Simulation summary

When HfSSe (P2/m) (+3% (100) biaxial strain) is calculated with PBE+D3(BJ), the longest Se bond length in the first coordination shell is 2.684 Å and the relative change in the (100) interplanar spacing is -1.258 %.
When the lead bismuth selenide Pb2Bi2Se5 (P-3m1) is calculated with PET-OMat-S (machine-learned potential) (remark: doubtful: it includes the strain energy of another functional's geometry), the heat of formation is -0.5 eV per atom.